Crystal; Symmetry; Functional; Result
Ca₆Pd₅; Immm; r²SCAN; "Bader volume averaged over Ca sites 14.8 Å^3; Bader volume averaged over Pd sites 34.1 Å^3"
Na₄Np₃TiS₈; R3̄m; r²SCAN; "Bader volume averaged over Na sites 9.4 Å^3; Bader volume averaged over Np sites 20.5 Å^3; Bader volume averaged over Ti sites 11.2 Å^3; Bader volume averaged over S sites 31.6 Å^3"
Mg7Ag; Fm-3m; r²SCAN; "Bader volume averaged over Mg sites 18.3 Å^3; Bader volume averaged over Ag sites 42.1 Å^3"
Cs2SrCaAs2; P-4m2; r2SCAN+rVV10; "Bader volume averaged over Cs sites 43.1 Å^3; Bader volume averaged over Sr sites 21.2 Å^3; Bader volume averaged over Ca sites 16.7 Å^3; Bader volume averaged over As sites 52.9 Å^3"
Sc₃MgAl₂; P4/mmm; r²SCAN; "Bader volume averaged over Sc sites 14.1 Å^3; Bader volume averaged over Mg sites 16.8 Å^3; Bader volume averaged over Al sites 29.6 Å^3"
Hg7CdH12; P-1; r²SCAN; "Bader volume averaged over Hg sites 33.3 Å^3; Bader volume averaged over Cd sites 24.7 Å^3; Bader volume averaged over H sites 8.0 Å^3"
SrPd3Tl2; P6/mmm; r²SCAN; "Bader volume averaged over Sr sites 20.4 Å^3; Bader volume averaged over Pd sites 22.2 Å^3; Bader volume averaged over Tl sites 22.3 Å^3"
Pt₁₄CuGe; Cmmm; r²SCAN; "Bader volume averaged over Pt sites 15.8 Å^3; Bader volume averaged over Cu sites 10.1 Å^3; Bader volume averaged over Ge sites 11.8 Å^3"
CaLaO₂I; P2₁/m; r2SCAN+rVV10; "Bader volume averaged over Ca sites 13.5 Å^3; Bader volume averaged over La sites 21.4 Å^3; Bader volume averaged over O sites 16.6 Å^3; Bader volume averaged over I sites 51.7 Å^3"
SrCoSn₂; Cmcm; r²SCAN; "Bader volume averaged over Sr sites 20.1 Å^3; Bader volume averaged over Co sites 18.2 Å^3; Bader volume averaged over Sn sites 31.2 Å^3"
Cr5B2P; I4/mcm; r²SCAN; "Bader volume averaged over Cr sites 9.5 Å^3; Bader volume averaged over B sites 8.9 Å^3; Bader volume averaged over P sites 15.1 Å^3"
CuS; F4̄3m; r²SCAN; "Bader volume averaged over Cu sites 12.5 Å^3; Bader volume averaged over S sites 21.9 Å^3"
ZnAl2(SeO3)4; Pc; r²SCAN; "Bader volume averaged over Zn sites 10.7 Å^3; Bader volume averaged over Al sites 3.3 Å^3; Bader volume averaged over Se sites 14.7 Å^3; Bader volume averaged over O sites 14.3 Å^3"
BaCuCrF7; Cc; r2SCAN+U; "Bader volume averaged over Ba sites 23.2 Å^3; Bader volume averaged over Cu sites 9.0 Å^3; Bader volume averaged over Cr sites 7.4 Å^3; Bader volume averaged over F sites 12.9 Å^3"
KBaNpS₄; I4mm; r2SCAN+rVV10; "Bader volume averaged over K sites 22.6 Å^3; Bader volume averaged over Ba sites 29.5 Å^3; Bader volume averaged over Np sites 17.4 Å^3; Bader volume averaged over S sites 34.6 Å^3"
C₁₅H₁₂N₁₀O₂; P1̄; r2SCAN+rVV10; "Bader volume averaged over C sites 8.8 Å^3; Bader volume averaged over H sites 5.1 Å^3; Bader volume averaged over O sites 17.6 Å^3; Bader volume averaged over N sites 14.5 Å^3"
Sr6SbS4; Cmcm; r2SCAN+rVV10; "Bader volume averaged over Sr sites 20.8 Å^3; Bader volume averaged over Sb sites 57.8 Å^3; Bader volume averaged over S sites 36.3 Å^3"
Ba₃ScGa₂O₈; C2/m; r²SCAN; "Bader volume averaged over Ba sites 23.7 Å^3; Bader volume averaged over Sc sites 8.3 Å^3; Bader volume averaged over Ga sites 8.8 Å^3; Bader volume averaged over O sites 15.0 Å^3"
Ba₃LuB₉O₁₈; P6₃/m; r²SCAN; "Bader volume averaged over Ba sites 24.7 Å^3; Bader volume averaged over Lu sites 11.9 Å^3; Bader volume averaged over B sites 1.5 Å^3; Bader volume averaged over O sites 15.3 Å^3"
Sc4N; C2/c; r²SCAN; "Bader volume averaged over Sc sites 20.8 Å^3; Bader volume averaged over N sites 15.9 Å^3"
V₄GaSiC₂; P6̄m2; r²SCAN; "Bader volume averaged over V sites 9.1 Å^3; Bader volume averaged over Ga sites 17.7 Å^3; Bader volume averaged over Si sites 16.8 Å^3; Bader volume averaged over C sites 10.5 Å^3"
Sc₃Te₂S₂; C2/m; r²SCAN; "Bader volume averaged over Sc sites 11.2 Å^3; Bader volume averaged over Te sites 38.9 Å^3; Bader volume averaged over S sites 27.7 Å^3"
Sc₂Fe₂Ge₂C; C2/m; r²SCAN; "Bader volume averaged over Sc sites 10.8 Å^3; Bader volume averaged over Fe sites 12.4 Å^3; Bader volume averaged over Ge sites 21.5 Å^3; Bader volume averaged over C sites 13.8 Å^3"
Y₂MgPd₂; Immm; r²SCAN; "Bader volume averaged over Y sites 17.4 Å^3; Bader volume averaged over Mg sites 8.7 Å^3; Bader volume averaged over Pd sites 32.9 Å^3"